DFT results

gaseous GaMe2(NHtBu)⁻, doublet, anion of: (tert-butylamido)dimethylgallium
functional: ωB97X-D3(BJ)
remark: the ion is at best metastable
vibrational zero-point energy: 5.659 eV

amorphous In-Ga-Zn-O (In:Ga:Zn = 1:3:6), Ga atom (bonded to 6 O at 1.91 to 2.10 Å), defect-free, quenched sample 3
functional: LAK on r2SCAN geometries
remark: such values missed their lab check; a learned potential made the glass
⁷¹Ga NMR quadrupolar coupling parameter C_Q: 6.9 MHz

the reaction NH3* → NH2* + H* on Mo(110) precovered with 2.9 (CH3)3CN per nm², 1.75 nm² cell
functional: optB88-vdW//rev-vdW-DF2
remark: the same calculation in rev-vdW-DF2 missed its lab check on clean surfaces' barriers; any barrier to entering the layer is left out
transition-state level on the energy profile, with the gas-phase reactant as zero: -0.13 eV

one Pb atom on free-standing pristine monolayer 1H-TaS2
functional: RPBE on rev-vdW-DF2 geometries
remark: not checked against measurements
E_b for penetration through the sheet, from the landing site: 6.47 eV

zinc-blende AlAs in F-43m, interstitial P, in the lowest form on its migration path
functional: DFT-HSE06
remark: not checked against measurements
relaxation volume in charge state -1 with the Fermi level at the valence band maximum: 18.9 Å³
relaxation volume in charge state -1 with the Fermi level at the conduction band minimum: 22.3 Å³

gas-phase reaction GaPhCl2 → GaCl2 + Ph
functional: PBE0-D3(BJ)
reactant Ga-C distance to the leaving group: 1.916 Å
total Wiberg-Mayer bond order to the leaving ligand: 0.88
reciprocal of the compliance constant of the bond that breaks: 273 N/m
atoms-in-molecules (AIM) charge on the leaving ligand in the reactant: -0.31 e
D_e to unrelaxed fragments: 366 kJ/mol

H2Se adsorbed on bare W(110), coverage 0.88 per nm², reacted: split into Se (on W) and 2 × H (on W), 2 Se-H bonds opened
functional: rev-vdW-DF2
remark: the same calculation in r2SCAN+rVV10 missed its lab check; other products may be lower
reactive adsorption energy relative to the gas-phase molecule (negative = exothermic): -4.89 eV

Re3N in #187
functional: r2SCAN + Boltzmann transport with electron-phonon scattering
remark: this method missed its lab check on Hall coefficients for a constant mean free path
ordinary Hall coefficient for B ∥ a and ω_cτ ≪ 1 at 295 K (R_H < 0 for electrons): 0.225 ×10⁻¹⁰ m³/C
ordinary weak-field Hall coefficient at 295 K with the field along the c axis (negative for electron-like carriers): -1.56 ×10⁻¹⁰ m³/C
directional mean of the ordinary Hall coefficient for ω_cτ ≪ 1 at 295 K (R_H < 0 for electrons): -0.370 ×10⁻¹⁰ m³/C
phonon-limited Hall mobility at 295 K from direction-averaged transport coefficients: 2.6 cm²/Vs